First-principles data

Q: What does r²SCANh give for ZnLi4O3 (space group Cm)?
A: The calculated least direct gap is 4.50 eV and the density is 3.23 g/cm³.

Task: estimate the HSE06 hybrid DFT result for Ag2PdO2 (space group Immm).
Answer: calculated least direct gap 2.24 eV

Task: estimate the HSE06 hybrid DFT result for PbCdPo2 (space group P3m1).
Answer: calculated least direct gap 1.12 eV

Q: What does r²SCAN+D3 give for MgF2·5H2O (space group C2/c)?
A: The calculated least direct gap is 6.39 eV.